Crystal & Space group & Method & Result \\
\hline
Ba$_3$B$_4$H$_{12}$O$_3$ & Cmc2$_1$ & r2SCAN shifted to the HSE06 gap & refractive index at 589 nm (along a) 1.65; refractive index at 589 nm (along b) 1.63; refractive index at 589 nm (along c) 1.64 \\
AuTl$_2$Br$_4$ & P4/mmm & r2SCAN+rVV10 shifted to the HSE06 gap & refractive index at 589 nm (across c) 1.68; refractive index at 589 nm (along c) 2.07 \\
AgBaSeF & P4/nmm & r2SCAN shifted to the HSE06 gap & refractive index at 589 nm (across c) 2.49; refractive index at 589 nm (along c) 2.39 \\
C$_6$H$_5$N$_2$Cl & P$\bar{1}$ & r2SCAN+rVV10 shifted to the HSE06 gap & refractive index at 589 nm (at 38° from b) 1.59; refractive index at 589 nm (at 49° from a) 1.94; refractive index at 589 nm (at 19° from c) 2.08 \\
FeS$_6$F$_2$ & P$\bar{1}$ & r2SCAN+rVV10 shifted to the HSE06 gap & refractive index at 589 nm (at 3° from a) 2.04; refractive index at 589 nm (at 37° from b) 2.42; refractive index at 589 nm (at 48° from c) 2.82 \\
KTbP2O7·2H2O & P21/c & r2SCAN shifted to the HSE06 gap & refractive index at 589 nm (at 36° from a) 1.56; refractive index at 589 nm (at 33° from c) 1.57; refractive index at 589 nm (along b) 1.57 \\
SnSrTl$_2$O$_6$ & R3 & r2SCAN shifted to the HSE06 gap & refractive index at 589 nm (across c) 2.53; refractive index at 589 nm (along c) 2.63 \\
CrAlLa$_2$O$_6$ & C2/m & r2SCAN+U shifted to the HSE06 gap & refractive index at 589 nm (nearly perpendicular to the bc plane) 2.12; refractive index at 589 nm (at 9° from b) 2.12; refractive index at 589 nm (at 4° from c) 2.15 \\